First-principles data

formula & symmetry & system & method & result \\
\hline
MgLi2Se2 & P3m1, No. 156 & - & r2SCAN+rVV10 & net magnetic moment μ 0.00 μB/atom \\
boron antimonide (BSb) & F-43m, No. 216 & carriers: both & PBEsol, with the gap widened to HSE06's & ion-clamped dielectric constant (E_g increased to the HSE06 value) 10.2; total (electronic + ionic) dielectric constant with the gap shifted to that of HSE06 10.8 \\
palladium ditelluride (PdTe2) & R-3m, No. 166 & - & optB86b-vdW & energy barrier for interlayer sliding 13.26 meV Å⁻²; interlayer sliding barrier (at the harder gap if there are two) 13.26 meV Å⁻² \\
Os4ZrHf2Sc & I4/mmm, No. 139 & (211) surface & r2SCAN meta-GGA & surface energy per unit area 2.98 J/m² \\